Within HSE06+D3(BJ)//r2SCAN+rVV10, a 6-atom titanium cluster adsorbed on the α-cristobalite SiO2(101) surface bearing 2.4 trimethylsiloxy and 2.4 OH groups per nm² (lowest form found, unreacted with the surface) (remark: the same calculation in r2SCAN+rVV10 missed its lab check; may include a change of the surface itself; an atom lies within the surface; includes the cost of raising sunken adatoms to the surface; a much lower form may have been missed; rests on an intact structure that is metastable against reacting with the surface; the program warned about an electronic state; the flat form may be barely stable, or a saddle; the heaped form may be barely stable, or a saddle; the flat form isn't level) is found to have a per-atom dissociation energy of the supported cluster into isolated adatoms of 1.63 eV. a 3-atom Cu cluster on Si(100)-(2×1), with one Cl on each dimer atom (lowest form found, unreacted with the surface) was studied in GGA-PBEsol (remark: the same calculation in r2SCAN+rVV10 missed its lab check; an atom lies within the surface; includes the cost of raising sunken adatoms to the surface; rests on an intact structure that is metastable against reacting with the surface; the flat form isn't level), where its per-atom dissociation energy of the supported cluster into isolated adatoms equals 0.30 eV and its ΔE for detaching one adatom to infinite separation on the surface equals 0.61 eV. Within rev-vdW-DF2, a cluster of 6 bismuth atoms on hydroxylated monoclinic HfO2(-111) with terminal and bridging OH densities of 2.3 and 2.3 per nm² (lowest form found, unreacted with the surface) (remark: the same calculation in r2SCAN+rVV10 missed its lab check) is found to have a per-atom dissociation energy of the supported cluster into isolated adatoms of 1.57 eV, a ΔE for detaching one adatom to infinite separation on the surface of 1.92 eV, a binding energy per atom relative to free atoms (positive = bound) of 2.38 eV, an E_4 + E_2 − EN (adsorbed clusters, N the total number of atoms) of 0.74 eV and an E_3 + E_3 − EN (adsorbed clusters, N the total number of atoms) of 1.73 eV.